First-principles data

## cubic RhInSn (F-43m, #216)
r2SCAN results
plasma frequency: 7.23 eV
rms Fermi velocity: 9.40 ×10⁵ m/s
resistivity times mean free path: 8.98 ×10⁻¹⁶ Ω m²

## rhombohedral Mn3PaSe6 (R3, #146)
r2SCAN results
plasma frequency: 1.37 eV
rms Fermi velocity: 2.10 ×10⁵ m/s
resistivity times mean free path: 59.5 ×10⁻¹⁶ Ω m²
lowest plasma frequency: 1.37 eV
highest plasma frequency: 1.39 eV
resistivity times mean free path along best axis: 56.2 ×10⁻¹⁶ Ω m²

## ScAgIn (P63/mmc)
r2SCAN results
plasma frequency: 4.87 eV
rms Fermi velocity: 5.62 ×10⁵ m/s
resistivity times mean free path: 12.8 ×10⁻¹⁶ Ω m²
lowest plasma frequency: 3.90 eV
highest plasma frequency: 6.38 eV
resistivity times mean free path along best axis: 8.02 ×10⁻¹⁶ Ω m²

## LaScSb (I4/mmm)
r2SCAN+rVV10 results
plasma frequency: 2.25 eV
rms Fermi velocity: 2.95 ×10⁵ m/s
resistivity times mean free path: 31.4 ×10⁻¹⁶ Ω m²
lowest plasma frequency: 1.53 eV
highest plasma frequency: 2.54 eV
resistivity times mean free path along best axis: 24.9 ×10⁻¹⁶ Ω m²

## monoclinic Mg3Ag4Sn2 (C2/m, #12)
r2SCAN results
plasma frequency: 5.00 eV
rms Fermi velocity: 9.09 ×10⁵ m/s
resistivity times mean free path: 18.6 ×10⁻¹⁶ Ω m²
lowest plasma frequency: 4.67 eV
highest plasma frequency: 5.22 eV
resistivity times mean free path along best axis: 17.1 ×10⁻¹⁶ Ω m²

## orthorhombic Hf2CuZn (Amm2, #38)
r2SCAN results
plasma frequency: 4.11 eV
rms Fermi velocity: 3.65 ×10⁵ m/s
resistivity times mean free path: 11.3 ×10⁻¹⁶ Ω m²
lowest plasma frequency: 3.10 eV
highest plasma frequency: 4.55 eV
resistivity times mean free path along best axis: 8.56 ×10⁻¹⁶ Ω m²

## monoclinic Nb6Ru2Al (C2/m, #12)
r2SCAN results
plasma frequency: 4.13 eV
rms Fermi velocity: 4.39 ×10⁵ m/s
resistivity times mean free path: 13.5 ×10⁻¹⁶ Ω m²
lowest plasma frequency: 3.29 eV
highest plasma frequency: 4.91 eV
resistivity times mean free path along best axis: 9.58 ×10⁻¹⁶ Ω m²

## orthorhombic TaRhIrPd (Pmmm, #47)
r2SCAN results
plasma frequency: 4.67 eV
rms Fermi velocity: 4.06 ×10⁵ m/s
resistivity times mean free path: 10.6 ×10⁻¹⁶ Ω m²
lowest plasma frequency: 4.39 eV
highest plasma frequency: 4.89 eV
resistivity times mean free path along best axis: 9.10 ×10⁻¹⁶ Ω m²